Calculated properties

r2SCAN meta-GGA gives NaLi2AcP2 [P-3m1] (+1.6% uniaxial strain along [0001]) (remark: doubtful: the cell may not be fully relaxed) a strain energy per atom of 1.076 meV per atom and a uniaxial stress (tension positive) of 1.455 GPa.
r2SCAN+rVV10 gives triclinic Ag2Mo2O7 [P-1] (+1% biaxial strain in the (100) plane) a strain energy per atom of 0.684 meV per atom and a mean in-plane normal stress in the tension-positive convention of 0.935 GPa.
BEEF-vdW predicts that HfZrNi2Au [Cmmm] (+2% biaxial strain in the (001) plane, other dimensions held) has a strain energy per atom of 12.63 meV per atom and a mean in-plane normal stress in the tension-positive convention of 5.908 GPa.
r2SCAN meta-GGA predicts that RhNi2Cu2Al5 [P4mm] (+0.5% biaxial strain in the (001) plane) (remark: doubtful) has a strain energy per atom of 0.341 meV per atom.